Calculated properties

According to RPBE on r2SCAN+rVV10 geometries, a zero-bias junction of FE Hf0.5Zr0.5O2(001) (Pca2_1) with Ti-terminated TiN(111) on both sides (8 cation planes thick, ordered alloy, rock-salt TiN strained to fit the film, abrupt single-domain model, polarization counted from cubic fluorite, with Hf in place of all the outermost cations at its top interface, polarized toward the top interface) (remark: the same calculation in HSE06 missed its lab check) has an electron barrier (interface that the polarization points away from) of 0.80 eV, an electron barrier (interface that the polarization points toward) of 0.89 eV, a hole barrier (interface that the polarization points away from) of 3.38 eV and a hole barrier (interface that the polarization points toward) of 3.29 eV.
At the ωB97M-V/SMD//B3LYP-D4 with no outer waters level, [Mo(H2O)6]³⁺(aq) + C5H7O2⁻(aq) ⇌ [Mo(C5H7O2)(H2O)4]²⁺(aq) + 2 H2O (ligand, in any protonation state: acetylacetonate) (remark: this method missed its lab check; the method's mean absolute error on like measurements is 9.3 log units) shows a log10 of the binding constant at 25 °C of 24.6 and a standard Gibbs energy of reaction at 25 °C of -140.3 kJ/mol.
According to DD-r2SCAN, a complex of La on the Hf site and Ta on the Hf site (La_Hf–Ta_Hf) in ferroelectric orthorhombic HfO2 (in its lowest form at each charge) (remark: not checked against measurements) has a lowest principal value of the elastic dipole (positive if it expands the crystal) (charge 0) of 12.1 eV, a middle principal value of the elastic dipole (positive if it expands the crystal) (charge 0) of 14.2 eV and a highest principal value of the elastic dipole (positive if it expands the crystal) (charge 0) of 21.6 eV.
At the r2SCAN level, polar orthorhombic HfO2 (space group Pca2_1) with 3.12% of the cations replaced by Ca and 3.12% by W (stress-free, one quasi-random Hf30CaWO64 cell, uniform polarization reversal through the tetragonal structure) (remark: not checked against measurements) shows an energy of the reversed state relative to the start, with the dopants left in place of -3.6 meV per formula unit and a spontaneous polarization (half the charge switched along c) of 51.1 μC/cm².
At the optB88-vdW//rev-vdW-DF2 level, the reaction Ru(CH2CHCH2)2(cod)(g) + 4 chd(g) → Ru(s) + 4 cyclo[CH2CH2CH2CH2CHCH](g) + 7/3 C6H6(g) (chd: 1,3-cyclohexadiene, cod: 1,5-cyclooctadiene) (remark: this method missed its lab check, putting depositions too far uphill) shows an electronic reaction energy of -5.01 eV, a reaction free energy with each gas at 1 bar (200 °C) of -5.85 eV, a reaction free energy with each gas at 1 bar (300 °C) of -6.03 eV and a reaction free energy with each gas at 1 bar (400 °C) of -6.21 eV.
According to binary-encounter-Bethe (BEB) theory on G0W0 levels//ωB97X-D3(BJ), gaseous XeF2 (name: xenon difluoride) (remark: not checked against measurements) has a total electron-impact ionization cross section at 15 eV of 0.301 Å², a total electron-impact ionization cross section at 20 eV of 1.59 Å², a total electron-impact ionization cross section at 30 eV of 3.73 Å², a total electron-impact ionization cross section at 50 eV of 5.86 Å², a total electron-impact ionization cross section at 70 eV of 6.61 Å² and a total electron-impact ionization cross section at 100 eV of 6.80 Å².
According to r2SCAN+rVV10, the etch step *PdBr + *Br → PdBr2(g) (the Pd is an adatom, and takes Br from the terrace) on Pd(111) with 1.0 Br per nm² on its terrace (1.05 nm² cell) (remark: r2SCAN+rVV10's magnetism here may be an artefact; the saddle may be that of another motion) has a Pd-Br distance at the transition state (a bond that the reaction forms) of 3.68 Å, a Pd-Br distance at the transition state (a bond that the reaction breaks, shorter of two) of 2.58 Å, a Pd-Br distance at the transition state (a bond that the reaction breaks, longer of two) of 2.59 Å and a lower bound on the transition state's imaginary frequency of 26 cm-1.
At the HSE06 level, Ir on the Al site (Ir_Al) in w-AlN (net spin 1 μB at charge +1 and 2 μB at charge 0) (remark: such values missed their lab check) shows a relaxation energy (charge +1, from the geometry of charge 0) of 0.70 eV, a Huang Rhys factor (charge +1, from the geometry of charge 0) of 13, an effective phonon energy (charge +1, along the +1/0 configuration coordinate) of 47 meV, a relaxation energy (charge 0, from the geometry of charge +1) of 0.73 eV, a Huang Rhys factor (charge 0, from the geometry of charge +1) of 13 and an effective phonon energy (charge 0, along the +1/0 configuration coordinate) of 47 meV.
According to detailed balance with unit sticking on optB88-vdW//rev-vdW-DF2, Al(iPr-amd)I2 adsorbed on Al/Cu-terminated η2-CuAl(001) (axes b < c < a) (iPr-amd: N,N'-diisopropylacetamidinate) (remark: the same calculation in rev-vdW-DF2 missed its lab check on binding energies; some starts fell apart, so it may be short-lived) has a log10 of the desorption rate constant in s⁻¹ (200 °C) of -2.3, a log10 of the desorption rate constant in s⁻¹ (300 °C) of 1.5 and a log10 of the desorption rate constant in s⁻¹ (400 °C) of 4.2.
According to harmonic transition-state theory on RPBE//rev-vdW-DF2, the reaction Mo(CH2CHCH2)Cp(CO)2* → MoCp(CO)2* + CH2CHCH2* on Mo(321) precovered with 10.8 NH per nm² (1.67 nm² cell) (remark: only an estimate, as no saddle converged; may be too fast, as any rise to the separated fragments isn't counted) has a log10 of the reaction probability per collision from the gas (300 °C, if the layer doesn't block it) of -27.3.
According to HSE06 ΔSCF on r2SCAN+rVV10 geometries, a surface In atom (bonded to 5 O, and to F of the adsorbate; 1.7 Å below the adsorbate-free surface's top heavy atom) beside reacted HF (split into F (on In) and H (on O)) on (111) facet of In2O3 in the bixbyite structure, hydroxylated to 3.4 bridging OH per nm² (coverage 0.56 per nm²) (remark: its lab check passed, but had no case like this; other products may be lower) has a core-level In 3d5/2 binding-energy shift (relative to the substrate's own line) of 0.46 eV.
At the HSE06 ΔSCF on r2SCAN+rVV10 geometries level, a C atom (in C3H7O; bonded to 3 H and C; C-C 1.51 Å) of reacted iPrOH (split into C3H7O (on Si) and H (on N)) on bare β-Si3N4 (0001) surface (coverage 0.67 per nm²) (remark: not checked against measurements; the surface is metastable, as it has a lower form; other products may be lower) shows a core-level C 1s binding-energy shift (relative to C bonded to 3 H and C in gaseous iPrOH, a mean over 2 such atoms) of -1.21 eV.
According to PBEsol, the band of the Si-H stretch of SiH bonded to Ge and two Si (2 modes per cell) at the reacting site after the step Si2H6(g) → Si2H5* + H* (at two bonded surface atoms (bare Si and bare Ge)) on otherwise H-terminated Si(110) (1.3 nm² cell) (remark: not checked against measurements; the product may have lower forms; rough, from few k-points) has an infrared intensity (per cell, summed over both in-plane directions) of 100 km/mol.
At the PBEsol ΔSCF on r2SCAN+rVV10 geometries level, a surface Co atom (bonded to 9 Co, and to Mo of the adsorbate; level with the adsorbate-free surface's top heavy atom; one of 2 alike) beside the adsorbed product of the step MoCl3* → MoCl2* + Cl* (earlier: MoCl5 dissociates at its bond to Cl, then the fragment gives Cl to the face) on adsorbate-free Co(0001) (coverage 1.19 per nm²) (remark: its lab check passed, but had no case like this; its calibration, in a metal, may not carry over; the product may have lower forms; about the mean of a spin-split line) shows a core-level Co 2p3/2 binding energy (from the Fermi level, calibrated to one measured line) of 778.67 eV.
According to rev-vdW-DF2, atomic H adsorbed on Si-terminated CoSi2(111) precovered with 6.1 H per nm² (1.49 nm² cell) (remark: this method missed its lab check on clean surfaces) has a formation energy (against H2(g)) of -0.27 eV.
According to a mean-field microkinetic model on rev-vdW-DF2 (worse than guessing on published processes), thermal atomic layer deposition of MoSi2 on the Si-terminated (10-11) surface of hexagonal MoSi2 using Mo(CO)6 followed by SiH3N(CH3)2 (doses: 10 Pa for 2 s then 100 Pa for 10 s, with 5 s purges) (remark: this model missed its lab check; the model has no sink for the precursor's carbon, so any that stays limits growth; saturation is unsure, as dense layers rebuild the surface; no growth of MoSi2, with solid SiC favoured; that may be false, as this functional puts deposition too far uphill) has a net Mo growth per cycle (100 °C) of 0.00 atoms/nm² and a net Si growth per cycle (100 °C) of 0.00 atoms/nm².
At the r2SCAN level, a Ga atom (bonded to 4 O; 3.36 Å from the defect) at an O vacancy with one H 2.5 Å away (charge -1; as H on metal; the missing O was bonded to 1 In and 2 Zn; the metals nearest to the vacant site are Zn at 1.2 Å, In at 1.9 Å, Zn at 2.8 Å, Ga at 3.1 Å and Ga at 3.4 Å) in InGaZnO4 in a low-density amorphous state at 5.24 g/cm³ (remark: such values missed their lab check; a learned potential made the glass; metals trap two of the electrons, and in HSE06 such forms are almost never as stable as charge +1) shows a quadrupole coupling C_Q of ⁷¹Ga of 7.4 MHz and a field-gradient asymmetry η of 0.83.
According to r2SCAN+rVV10, the reaction O-AlMeCl* + OH → O-AlCl(CH2)* + H2O (hydrogen abstraction by a radical; following O-H* + AlMe2Cl → O-AlMeCl* + CH4; the grafted Al is bonded to one O and one OH of the surface) on (101) surface of α-cristobalite SiO2 with 4.9 Q³ silanols per nm² (1.63 nm² cell) (remark: not checked against measurements; no saddle was found) has an activation barrier (from the start of the path) of 0.00 eV and an overall barrier (largest rise from any state to a later one, desorption included) of 0.44 eV.
According to harmonic transition-state theory on optB88-vdW//rev-vdW-DF2, HfI4* + SiH3* → HfI3* + SiH3I* over Si-terminated HfSi(210), with the axes ordered b < c < a (remark: the same calculation in rev-vdW-DF2 missed its lab check on barriers) has a log10 of the forward rate constant in s⁻¹ (200 °C, per site at unit coverages) of 6.4, a log10 of the forward rate constant in s⁻¹ (300 °C, per site at unit coverages) of 7.5, a log10 of the forward rate constant in s⁻¹ (400 °C, per site at unit coverages) of 8.2 and a log10 of the backward rate constant in s⁻¹ (300 °C, per site at unit coverages) of 9.8.
According to r2SCAN+rVV10//rev-vdW-DF2, the adsorbate cyclo[CH(CH2CH3)CH2CH2CH2CH2] on a RuAl(110) slab with Al and Ru both in the terminating layer (remark: the same calculation in rev-vdW-DF2 missed its lab check; the slab's lower magnetic state isn't used) has an adsorption energy (negative if bound) of -1.12 eV and a formation energy (against CH4(g) and H2(g)) of 4.14 eV.
At the r2SCAN+rVV10//rev-vdW-DF2 level, transfer of H from adsorbed Rh(Me-amd)(CO)2 to the surface, giving Rh(CH3NC(CH3)NCH2)(CO)2* and H*, on Rh(111) carrying 10.2 O per nm² (1.57 nm² cell, Me-amd: N,N'-dimethylacetamidinate) (remark: the same calculation in rev-vdW-DF2 missed its lab check on clean surfaces' barriers; the slab's lower magnetic state isn't used) shows an activation barrier from the adsorbed reactant of 1.14 eV.
At the transition-state theory on PBEsol with r2SCAN+rVV10's prefactor level, Ti/W(110) (single adatom, 3% biaxial compression) (remark: not checked against measurements) shows a rate per path of hopping in the easiest direction (25 °C) of 70000 s⁻¹, a rate per path of hopping in the easiest direction (100 °C) of 2.4e+06 s⁻¹, a rate per path of hopping in the easiest direction (250 °C) of 1.4e+08 s⁻¹ and a rate per path of hopping in the easiest direction (400 °C) of 1.3e+09 s⁻¹.
According to rev-vdW-DF2, on Pt(111), the step SiH2OC(CH3)(CHC(CH3)(O))(a) → acac(a) + SiH2(a) (acac: acetylacetonate) (remark: this method missed its lab check) has an activation barrier from the adsorbed reactant of 0.76 eV.
At the binary-encounter-Bethe (BEB) theory on G0W0 levels//ωB97X-D3(BJ) level, gaseous Ti(CF3)Cl3 (name: trichloro(trifluoromethyl)titanium) (remark: not checked against measurements) shows a total electron-impact ionization cross section at 12 eV of 0.0189 Å², a total electron-impact ionization cross section at 15 eV of 1.37 Å², a total electron-impact ionization cross section at 20 eV of 5.10 Å², a total electron-impact ionization cross section at 30 eV of 10.8 Å², a total electron-impact ionization cross section at 50 eV of 16.0 Å² and a total electron-impact ionization cross section at 70 eV of 17.5 Å².